Calculated properties

Formula; Symmetry; Case; Method; Result
hexagonal MnTiAs; No. 189; moments aligned in the same direction; LDA; "spin polarization near the Fermi level 7.39 %; largest local spin magnetic moment μ_spin 0.387 μB"
SrClI; C2/m; on the lattice of CaClI; vdW-DF2; average electron effective mass 0.68 m_0
trigonal Li3FrS2; No. 164; -; PBEsol; Debye temperature ΘD from the average sound velocity 130.4 K
monoclinic InB3NP3; No. 6; -; GFN1-xTB (tight binding); average volume per atom 14 Å3/atom
orthorhombic BaCsI3; No. 63; -; MACE-MPA-0 (machine-learned potential); formation enthalpy -1.9 eV per atom
monoclinic CI3F3Si; No. 12; pressure: 1.5 GPa; HSE06+D3; average volume per atom 26 Å3/atom
orthorhombic VCa3N3; No. 63; -; PBEsol; average electron effective mass 0.94 m_0
monoclinic SnAu2Ba2; No. 15; -; r2SCAN+rVV10; N(E) within ~0.2 eV of EF 0.254 states/eV per atom
triclinic PBr2; No. 2; -; rev-vdW-DF2; formation enthalpy -0.5 eV per atom
rhombohedral NbTi3C2N2; No. 160; -3% uniaxial strain parallel to [11-20]; vdW-DF-cx; calculated energy band gap 0.0 eV
hexagonal ordered Hf0.5Zr0.5CuGa; No. 187; -0.5% uniaxial strain parallel to [0001]; r2SCAN; mean transverse normal strain 0.155 %
CdI2-type silicon(IV) sulfide; -; -; DD-RSH-CAM; calculated minimum direct band gap 3.146 eV